{"compound": "perovskite SrHfO₃:Mg,W (1 Mg_Hf + 1 W_Hf per 8 f.u.)", "system": "minimum-energy configuration among those examined, no residual stress, sp. gr. P-1", "method": "r2SCAN+rVV10", "remark": "not checked against measurements", "mean bond length of Mg [Å]": 2.078, "shortest bond of Mg [Å]": 2.041, "effective coordination number of Mg": 5.8, "largest displacement of Mg from its ideal site [Å]": 0.00, "largest displacement of O from its ideal site [Å]": 0.48}